DFT results

Within r2SCAN with HSE06 band edges, the K/Ge(100) contact is found to have an E_c − E_F at the interface of 0.815 eV and an E_F − E_v at the interface of -0.162 eV.
Within r2SCAN+rVV10 with HSE06 band edges, a TiN(100)/SrO(100) Schottky contact (remark: this method failed a lab check: a barrier's change between two metals on one substrate) is found to have an E_c − E_F at the interface of 1.10 eV and an E_F − E_v at the interface of 3.67 eV.